Simulation summary

formula; space group; theory; E_f [eV per atom]
Tl2CaZrS4; C2/c; r2SCAN; -1.5